Compound & Case & Functional & Remark & Shortest Mg–C bond length [angstrom] & Distance from Mg to its farthest bonded C neighbor [angstrom] & Closest Mg–N contact distance to the surface [angstrom] & max. Mg-N bond length (adsorbate-substrate) [angstrom] & Height along the surface normal, measured from the adsorbate-free slab's topmost heavy atom [angstrom] \\
\hline
clean GaN(10-10) & Mg atom (bonded to 4 C, and to 2 N of the surface) of intact adsorbed MgCp2, adsorbed at an areal density of 1.01/nm² & r2SCAN+rVV10 & partly dissociated, with a bond stretched by over 18% & 2.34 & 2.52 & 2.09 & 2.15 & 1.6 \\